Computed values

Formula, Symmetry, System, Method, Remark, Energy of formation [eV]
MgZr2Pt2, "P4/mbm, no. 127", "neutral Zr vacancy, 30-atom host supercell, chemical potentials taken from the elemental phases", GGA-PBEsol, -, 3.6
AgCd2GaSe4, "Cm, no. 8", "neutral Se vacancy (next to 1 Ag and 3 Cd), 32-atom host supercell, chemical potentials taken from the elemental phases", HSE06 hybrid DFT, doubtful: it includes the strain energy of another functional's geometry, 2.1